r²SCAN+rVV10 predicts that a free-standing (001) film of 12 cation layers cut from polar orthorhombic (Pca21) Hf0.5Zr0.5O2 (polar axis c, Hf and Zr in alternate planes, 1×2 cell, with 1 × (O²⁻ added on the positive face and O²⁻ taken off on the negative face) per 53 Å² cell) (remark: not checked against measurements) has an average Bader charge on the cations of cation plane 1, counting from the surface with positive polarization charge of 2.58 e, an average Bader charge on the cations of cation plane 2, counting from the surface with positive polarization charge of 2.66 e, an average Bader charge on the cations of cation plane 3, counting from the surface with positive polarization charge of 2.67 e, an average Bader charge on the cations of cation plane 4, counting from the surface with positive polarization charge of 2.67 e, an average Bader charge on the cations of cation plane 5, counting from the surface with positive polarization charge of 2.67 e and an average Bader charge on the cations of cation plane 6, counting from the surface with positive polarization charge of 2.67 e.
r²SCAN+rVV10 predicts that an m-HfO2 (011) slab in vacuum (P21/c, 8 cation layers) (zero adsorbate coverage) (remark: not checked against measurements) has an avg. cation Bader charge, cation layer no. 1 from surface, avg. of both faces of 2.58 e, an avg. cation Bader charge, cation layer no. 2 from surface, avg. of both faces of 2.64 e, an avg. cation Bader charge, cation layer no. 3 from surface, avg. of both faces of 2.65 e and an avg. cation Bader charge, cation layer no. 4 from surface, avg. of both faces of 2.65 e.
r²SCAN+rVV10 predicts that a free-standing (110) film of 4 cation layers cut from tetragonal (P42/nmc) ZrO2 (indexed on a 3.6 × 3.6 × 5.2 Å cell, with 2 H2O taken up on each face per 26 Å² cell) (remark: not checked against measurements) has an avg. cation Bader charge, cation layer no. 1 from surface, avg. of both faces of 2.71 e and an avg. cation Bader charge, cation layer no. 2 from surface, avg. of both faces of 2.68 e.
r²SCAN+rVV10 gives an isolated TiO2(001) slab of 6 cation layers cleaved from bulk anatase (I41/amd) ((2×2) surface cell of 57 Å², 6 H2O adsorbed per side) (remark: not checked against measurements; some molecules are loosely bound and turn easily; sensitive to the arrangement of H) an average net cation charge from Bader analysis in cation layer 1, counted from the termination with the higher vacuum level of 2.36 e, an average net cation charge from Bader analysis in cation layer 2, counted from the termination with the higher vacuum level of 2.36 e, an average net cation charge from Bader analysis in cation layer 3, counted from the termination with the higher vacuum level of 2.36 e, an average net cation charge from Bader analysis in cation layer 4, counted from the termination with the higher vacuum level of 2.36 e, an average net cation charge from Bader analysis in cation layer 5, counted from the termination with the higher vacuum level of 2.36 e and an average net cation charge from Bader analysis in cation layer 6, counted from the termination with the higher vacuum level of 2.36 e.